DFT results

SrIrZn2 in R3m; HSE06 hybrid DFT (remark: without LO-TO splitting); highest zone-center phonon 223 cm⁻¹
intermetallic TiTaWCu in F-43m; DFT-LDA; volume 15 Å³ per atom
NaAgAlF6 in C2; HSE06 hybrid DFT; bulk modulus 33 GPa
intermetallic Mo₂Co in I4/mcm; HSE06 hybrid DFT; volume 14 Å³ per atom
intermetallic HfAuNiCu in Pmmm; r2SCAN+rVV10; density of states within about 0.2 eV of the Fermi level 0.961 states/eV per atom; mean Fermi velocity 2.824 10⁵ m/s
intermetallic TiRhAg₂ in I4/mmm; DFT (PBEsol); density of states within about 0.2 eV of the Fermi level 0.418 states/eV per atom; mean Fermi velocity 4.033 10⁵ m/s
barium tungsten oxide Ba₂WO₅ in C2/c; SOGGA (remark: doubtful); hole mass (harmonic mean over directions) 2.097 m_e
In₃AlP₃As in Amm2; SCAN+rVV10; volume 25 Å³ per atom
CrB-type vanadium monoboride in Cmcm, -1.6% uniaxial deformation along [010]; DFT (PBEsol); density of states within about 0.2 eV of the Fermi level 0.293 states/eV per atom; mean Fermi velocity 3.995 10⁵ m/s; energy relative to the unstrained cell 4.778 meV/atom; uniaxial stress, positive in tension -10.94 GPa
lead titanium oxide PbTi₂O₅ in C2; r2SCAN meta-GGA (remark: doubtful); electron effective mass 1.91 electron masses
CsRbNa2ZrTiO6 in Amm2; MACE-MPA-0 (machine-learned potential); volume 17 Å³ per atom
NiTe in R-3m; r2SCAN+D3(BJ); lattice constant a 3.815 Å; lattice constant c 19.86 Å; density 7.416 g/cm³; mean distance to the nearest neighbour 2.469 Å; shortest distance from Te to its first shell of neighbours 2.469 Å; longest distance from Te to its first shell of neighbours 2.515 Å; vs experiment: NiTe (NiAs type, P63/mmc): density 8.5 g/cm³ (X-ray density, X-ray powder diffraction)
hexagonal YPdAl; HSEsol; volume 19 Å³ per atom
GaAl₃BAs₅ in R3m, (0001)-plane biaxial strain: +1.5%; PET-MAD-S 1.6 (machine-learned potential); volume 22 Å³ per atom
intermetallic TiCo₅ in Cmmm; PBEsol+DMFT; largest lasting moment of a d shell in the paramagnet 0.601 μB; largest instantaneous moment of a d shell 1.612 μB; mass enhancement of the quasiparticles 1.906
In2SeBr4 in I4/mmm; HSE06 hybrid DFT; calculated band gap 2.0 eV